Calculated properties

the reaction Mo(NO)* → Mo* + NO* on Mo(111) was studied in harmonic transition-state theory on r2SCAN+rVV10//rev-vdW-DF2 (remark: the same calculation in rev-vdW-DF2 missed its lab check on barriers; only an estimate, as no saddle converged), where its log10 of the forward rate constant in s⁻¹ (200 °C) equals 8.8, its log10 of the forward rate constant in s⁻¹ (300 °C) equals 9.6, its log10 of the forward rate constant in s⁻¹ (400 °C) equals 10.1 and its log10 of the backward rate constant in s⁻¹ (300 °C, per site at unit coverages) equals 8.1. RhSe2 (space group Pnma) (r2SCAN structure, axes b < c < a) was studied in PBEsol + Boltzmann transport with a constant mean free path (remark: the same calculation in r2SCAN missed its lab check; it has a gap, or nearly one, in some functional, so may be no metal), where its apparent carrier density from the size of the mean Hall coefficient at 295 K equals 0.665 ×10²² cm⁻³ and its Hall mobility at 295 K per nm of mean free path equals 1.38 cm²/(V s). Within HSE06 on r2SCAN geometries, an H atom (neighbours In at 1.89 Å (which has 4 O), Zn at 1.99 Å (3 O), In at 2.40 Å (4 O); nearest O at 2.62 and 2.67 Å) at an O vacancy holding one H (charge +1; as H on metal; the missing O was bonded to 2 In and 2 Zn; nearest metals Zn at 2.0 Å, In at 2.2 Å, Zn at 2.2 Å, In at 2.3 Å and Ga at 3.7 Å) in amorphous In-Ga-Zn-O (In:Ga:Zn = 5:1:6) (remark: such values missed their lab check, which had only other elements; a learned potential made the glass) is found to have a quadrupole coupling C_Q of ²H of 0.036 MHz and a field-gradient asymmetry η of 0.63. Within HSE06 on r2SCAN geometries, Si migration by the vacancy mechanism in TiB2 (space group P6/mmm) (on Ti's site, paired with a vacancy of Ti) (remark: not checked against measurements; an upper bound; a hybrid on so coarse a k-mesh is unreliable in a metal; activation energies built on it missed their lab check) is found to have a migration barrier (within the (001) plane) of 5.02 eV. An In atom (bonded to 5 O; 3.35 Å from the defect) at an O vacancy (charge 0; the missing O was bonded to 2 Ga and 1 Zn; nearest metals Zn at 1.6 Å, Ga at 1.8 Å, Ga at 1.8 Å, Zn at 3.2 Å and In at 3.4 Å) in amorphous phase of InGaZnO4 (270 K/ps quench) was studied in r2SCAN (remark: not checked against measurements; a learned potential made the glass; with the core hole its sign may differ), where its initial-state In 1s binding-energy shift (relative to its element's mean in the defect-free film) equals 0.41 eV and its initial-state In 1s binding-energy shift (relative to the same atom without the defect) equals 0.22 eV. polar orthorhombic Hf0.5Zr0.5O2 (space group 29) with cation-site Mg at 3.12% and compensating O vacancies on 1.56% of the O sublattice ((111) film at -1% biaxial strain, one quasi-random Zr16Hf15MgO63 cell) was studied in r2SCAN+rVV10, where its effective coordination number of Mg equals 5.5, its mean bond length of Mg equals 2.094 Å, its effective coordination number of Hf equals 6.7, its mean bond length of Hf equals 2.122 Å, its effective coordination number of Zr equals 6.7 and its mean bond length of Zr equals 2.137 Å. a vacancy of Mo beside an adatom of H in free-standing monolayer 2H-MoTe2 was studied in HSE06 (remark: the same atoms are lower as another defect; not checked against measurements), where its formation energy when neutral (from H2 gas and bcc Mo) equals 4.22 eV. Within rev-vdW-DF2, the splitting of surface-bound MoI into surface-bound Mo and I atoms on (10-11)-oriented, Si-terminated hexagonal MoSi2 (remark: this method puts whole depositions too far uphill; the surface itself rearranges) is found to have a reaction energy (each species adsorbed separately) of 0.63 eV. gaseous RhHF5 was studied in PW6B95-D3(BJ)//ωB97X-D3(BJ) (remark: the doublet is spin-contaminated, so the true gap may be twice this; a species has a lower, rearranged form), where its energy of the doublet relative to the quartet equals 49.9 kJ/mol. Within harmonic transition-state theory on r2SCAN+rVV10//rev-vdW-DF2, the loss of one H atom from adsorbed CCHCHCHCHO to the Ni(111) surface, leaving CCHCHCHCO* and H* (remark: the same calculation in rev-vdW-DF2 missed its lab check on barriers) is found to have a log10 of the forward rate constant in s⁻¹ (200 °C) of 7.6, a log10 of the forward rate constant in s⁻¹ (300 °C) of 8.7, a log10 of the forward rate constant in s⁻¹ (400 °C) of 9.4 and a log10 of the backward rate constant in s⁻¹ (300 °C, per site at unit coverages) of 5.8. Within r2SCAN, an O atom (bonded to 2 In and 2 Ga; 3.43 Å from the defect) at an O vacancy holding one H (charge +1; as H on metal; the missing O was bonded to 3 In; nearest metals In at 2.1 Å, In at 2.2 Å, In at 2.4 Å, In at 3.1 Å and In at 3.2 Å) in amorphous In-Ga-Zn-O (In:Ga:Zn = 4:2:3) (remark: such values missed their lab check; a learned potential made the glass; the sign means little, as η is near 1) is found to have a quadrupole coupling C_Q of ¹⁷O of -2.05 MHz and a field-gradient asymmetry η of 0.98. the aqueous oxidation of the Si-Si bond of Si(GeH3)2(OH)-SiH3 (a cluster model of SiGe) by H2O2 (3 further explicit waters, etchant at 1 mol/L, multistep oxidation) was studied in ωB97M-V/C-PCM//B3LYP-D4 (remark: this method missed its lab check), where its Gibbs energy barrier at 25 °C (largest rise from the reactants or any minimum reached first) equals 113.7 kJ/mol and its log10 of the Eyring rate per bond in s⁻¹ (25 °C, 1 mol/L of etchant) equals -7.1. Within ωB97M-V//ωB97X-D3(BJ), gaseous Mo(C2H4)(CO)⁺ (sextet, cation of: carbonyl(ethylene)molybdenum) (remark: the doublet is spin-contaminated, so the true gap may differ much; a ground state's spin is unsure) is found to have an electronic energy of the doublet relative to the sextet of 0.59 eV. Al (aluminum) (space group Fm-3m) (under a constant hydrostatic tension of 2 GPa, in tension along [100], other stresses relaxed, stress and strain counted from the hydrostatic state) was studied in RPBE (remark: past the first instability in r2SCAN), where its true tensile stress (at 20% tensile strain) equals 8.18 GPa, its true tensile stress (at 22.5% tensile strain) equals 8.81 GPa, its true tensile stress (at 25% tensile strain) equals 9.31 GPa, its true tensile stress (at 27.5% tensile strain) equals 9.64 GPa, its true tensile stress (at 30% tensile strain) equals 9.82 GPa and its true tensile stress (at 32.5% tensile strain) equals 9.90 GPa. The reaction O-H* + MoO2Cl2 → O-MoO2Cl* + HCl at a full inhibitor layer of (dimethylamino)trimethylsilane (bound by SiMe3(NMe2) + H* → SiC3H9* + C2H7N; 3.0 per nm²) on m-ZrO2(-111) hydroxylated with 4.5 bridging OH nm⁻² (1.33 nm² cell, gas at 10 Pa) was studied in transition-state theory on r2SCAN+rVV10 (remark: not checked against measurements; from a constrained structure, not a true saddle; the top may be a constrained point on the way into the layer; with estimated vibrations), where its log10 of the prefactor of the reaction from the adsorbed state in s⁻¹ (400 °C) equals 11.3 and its log10 of the rate constant of the reaction from the adsorbed state in s⁻¹ (400 °C) equals 3.1. Within r2SCAN+rVV10, the reaction H* + H* → H2(g) (recombinative desorption) with one atom from each of two neighbouring top atoms that aren't dimerised (SiH-H and SiH-H) on H-covered Si(001)-2×1, strained by +3.0% in its plane (2.51 nm² cell) is found to have a H-H distance at the transition state (a bond that the reaction forms) of 0.77 Å, a Si-H distance at the transition state (a bond that the reaction breaks, shorter of two) of 2.50 Å, a Si-H distance at the transition state (a bond that the reaction breaks, longer of two) of 2.50 Å and a lower bound on the transition state's imaginary frequency of 433 cm-1. A Ga atom (bonded to 5 O; 3.36 Å from the defect) at interstitial H (charge -1; as H on metal; nearest metals Ga at 1.5 Å, Ga at 2.7 Å, Ga at 2.9 Å, Ga at 3.1 Å and Ga at 3.4 Å) in amorphous Ga2O3 was studied in r2SCAN (remark: not checked against measurements; a learned potential made the glass; usually not the lowest form at this charge; without the cell's charged background, about 0.2 eV higher per unit of positive charge; with the core hole its sign may differ), where its initial-state Ga 1s binding-energy shift (relative to its element's mean in the defect-free film) equals -0.06 eV and its initial-state Ga 1s binding-energy shift (relative to the same atom without the defect) equals 0.04 eV. Substitutional Ni solute on the Os site at the (0001) deformation fault (I2) in Os (osmium) (space group P6_3/mmc) was studied in r2SCAN (remark: not checked against measurements; the reference site may not be converged), where its segregation energy (on the site nearest the fault plane, negative if bound) equals -0.289 eV. a rutile cell of 16 TiO2 formula units with substitution of 1 Be for Ti and 2 F for O (lowest arrangement found, stress-free, space group P1, the ideal rutile cell's axes a ≤ b) was studied in PBEsol on r2SCAN+rVV10 geometries (remark: this method missed its lab check; the rutile cell is partly reconstructed; the rutile cell can't hold a distortion that may lower it), where its optical permittivity along a equals 6.60, its optical permittivity along b equals 6.72 and its optical permittivity along c equals 7.62. the gas-phase ion-pair formation e⁻ + W(OMe)3 → W(OMe)2⁺ + OCH3⁻ + e⁻ was studied in r2SCAN-D4//ωB97X-D3(BJ) (remark: not checked against measurements), where its thermochemical threshold energy at 0 K equals 8.55 eV. an additional Na atom in F-doped silica glass (SiOF) with 7% F (charge +1, mean over cells) was studied in HSE06 on r2SCAN geometries (remark: not checked against measurements; the glass is a bond-switching model), where its barrier to migrate 10 Å from its lowest site equals 0.46 eV. aqueous [ZnCl2(H2O)2] (tetrahedral, singlet) was studied in B3LYP-D4/C-PCM with 12 explicit outer waters, where its mean bond length from Zn to Cl equals 2.282 Å, its mean bond length from Zn to water equals 2.026 Å, its number of hydrogen bonds donated to the outer waters equals 4 and its number of hydrogen bonds accepted from the outer waters equals 4. An O atom (bonded to 3 In and 1 Ga; to 2 In and 2 Ga without the defect; 3.56 Å from the defect) at interstitial H (charge -1; as H on metal; nearest metals Zn at 1.7 Å, Zn at 1.7 Å, In at 3.0 Å, In at 3.2 Å and Ga at 3.3 Å) in amorphous In-Ga-Zn oxide (In:Ga:Zn = 3:1:2) was studied in r2SCAN (remark: not checked against measurements; a learned potential made the glass; the structure isn't a minimum in HSE06; usually not the lowest form at this charge; includes a lasting rearrangement of the glass; without the cell's charged background, about 0.2 eV higher per unit of positive charge; with the core hole its sign may differ), where its initial-state O 1s binding-energy shift (relative to its element's mean in the defect-free film) equals -0.17 eV and its initial-state O 1s binding-energy shift (relative to the same atom without the defect) equals -0.28 eV. An O atom (bonded to 3 In and 1 Zn; 2.94 Å from the defect) at an O vacancy holding two H (charge +2; as one H on metal and a hydroxyl; the missing O was bonded to 2 In and 1 Zn; nearest metals In at 2.0 Å, In at 2.1 Å, Zn at 2.3 Å, In at 3.2 Å and Zn at 3.3 Å) in amorphous In-Ga-Zn-O (In:Ga:Zn = 5:1:3) was studied in LAK on r2SCAN geometries (remark: such values missed their lab check; a learned potential made the glass), where its quadrupole coupling C_Q of ¹⁷O equals 1.79 MHz. the asymmetric 48.2° grain boundary (5 -7 1)/(-1 -1 1) (Σ15) in fcc Rh was studied in r2SCAN (remark: not checked against measurements; a lower structure may exist), where its grain boundary energy equals 1.44 J/m². Zr2PdH2 (space group I4/mmm) (r2SCAN structure) was studied in r2SCAN + Boltzmann transport with a constant mean free path (remark: this method missed its lab check; the bands' parts of the mean Hall coefficient nearly cancel, so unequal scattering could change even its sign), where its apparent carrier density from the size of the mean Hall coefficient at 295 K equals 7.72 ×10²² cm⁻³ and its Hall mobility at 295 K per nm of mean free path equals 0.873 cm²/(V s). the reaction Ir(Me-amd)* + H* → Ir* + HMe-amd* on Ir(111) (HMe-amd: N,N'-dimethylacetamidine, Me-amd: N,N'-dimethylacetamidinate) was studied in RPBE//rev-vdW-DF2 (remark: the saddle is only one stage's, and another may be higher; DFT didn't follow the whole path), where its activation barrier from the separately adsorbed reactants equals 1.90 eV. Within HSE06 (partly with r2SCAN force constants) + T-matrix and Boltzmann transport, the point defect Au_C in 4H-silicon carbide (space group P6_3mc) (4H polytype, hexagonal (h) C site, charge +1, no free-carrier scattering, 1e20 defects/cm³) (remark: the same calculation in r2SCAN missed its lab check on dopants that give free carriers; the defect's scattering is probably a little low; from a small supercell, whose images affect the defect strongly) is found to have a mean phonon-defect scattering rate from the force-constant change alone (2 THz) of 30 ns⁻¹, a mean phonon-defect scattering rate from the force-constant change alone (3 THz) of 900 ns⁻¹, a mean phonon-defect scattering rate from the force-constant change alone (4 THz) of 100 ns⁻¹, a mean phonon-defect scattering rate from the force-constant change alone (6 THz) of 120 ns⁻¹, a mean phonon-defect scattering rate from the force-constant change alone (8 THz) of 190 ns⁻¹ and a mean phonon-defect scattering rate from the force-constant change alone (12 THz) of 140 ns⁻¹. Within r2SCAN+rVV10, Hf0.5Zr0.5O2, polar orthorhombic phase (Pca21) ((111) film at +3% biaxial strain, one quasi-random Hf16Zr16O64 cell) (remark: not checked against measurements) is found to have a mean static permittivity (at fixed strain) of 27.6, a static permittivity normal to the film (at fixed strain) of 25.6, a mean optical permittivity of 4.87, a static permittivity along the long axis a (at fixed strain) of 21.6, a static permittivity along b (at fixed strain) of 30.0 and a static permittivity along the polar axis c (at fixed strain) of 31.3. Dichlorobis(cyclopentadienyl)hafnium adsorbed on a full inhibitor layer of acetic acid (bound by AcOH + OH* → C2H3O2* + H2O; 3.4 per nm²) on a-SiO2 slab with 4.1 surface OH per nm² (1.45 nm² cell) was studied in HSE06-D3(BJ)//r2SCAN+rVV10 (remark: not checked against measurements; one patch of a glass that a learned potential made; the slab has a lower form), where its molecular adsorption energy (negative if bound) equals -1.02 eV. the dissociation of adsorbed SiClF3 into adsorbed SiF3 and Cl on the Co/Si-terminated CoSi(100) surface was studied in rev-vdW-DF2 (remark: DFT didn't follow the whole path), where its Si-Cl distance in the transition state (breaking bond) equals 2.14 Å, its magnitude of the transition state's imaginary frequency (rigid slab) equals 103 cm-1, its net Bader charge on the adsorbate in the transition state equals -0.26 e and its zero-point correction to the forward barrier equals -0.02 eV. wurtzite Al0.67Sc0.33N with Mg on 12.5% of the cation sites and compensating vacancies on 4.17% of the N sites (stress-free, one quasi-random Al26Sc16Mg6N46 cell) was studied in r2SCAN+rVV10, where its volume per cation site equals 23.53 Å³, its c/a ratio equals 1.468 and its mean internal parameter u equals 0.4132.